First-principles data

crystal	symmetry	method	result
La2NiGaSe5	Cmc21	r2SCAN	mean Bader basin volume (La) 21.6 Å³; mean Bader basin volume (Ni) 13.5 Å³; mean Bader basin volume (Ga) 14.2 Å³; mean Bader basin volume (Se) 30.4 Å³
Ni-Cu-In compound NiCuIn3	Imma	r2SCAN	mean Bader basin volume (Ni) 14.4 Å³; mean Bader basin volume (Cu) 15.2 Å³; mean Bader basin volume (In) 20.7 Å³